Within ωB97X-D3(BJ), the reactant complex of the gas-phase reaction Mo(MeCp)(CO)2(NO) + Si(NH2)4 → Mo(NHSi(NH2)3)(CO)2(NO) + MeCpH (singlet; second reactant: a molecular model of an amino group; surface modeled: silicon nitride; MeCpH: 1-methylcyclopentadiene) is found to have a H-C distance (bond that the reaction forms) of 3.20 Å and a H-C Mayer bond order (bond that the reaction forms) of 0.00.
Within r2SCAN, AlP (aluminium phosphide) (F-43m) (under [100] uniaxial tensile stress) is found to have a strain energy (at 30% tensile strain) of 601.3 meV/atom.
Within LDA on PBEsol geometries, randomly distributed substitutional Rh on Co sites in CoSi<sub>2</sub> (cobalt disilicide) (Fm-3m) (c = 2.9/100 per lattice site, or 9% relative to Co sites only) is found to have a density of states at the Fermi level of 0.32 states/(eV atom).
A free-standing 0.48 nm thick (110) film of HfN (Fm-3m) (3 atomic layers, 300 K, current along [001]) was studied in PBEsol on rescaled r²SCAN geometries (remark: not checked against measurements), where its ballistic conductance per width (Fermi level shifted by -0.2 eV) equals 3.03 G₀/nm, its ballistic conductance per width (Fermi level shifted by -0.1 eV) equals 3.44 G₀/nm, its ballistic conductance per width (Fermi level shifted by +0.1 eV) equals 4.17 G₀/nm and its ballistic conductance per width (Fermi level shifted by +0.2 eV) equals 4.33 G₀/nm.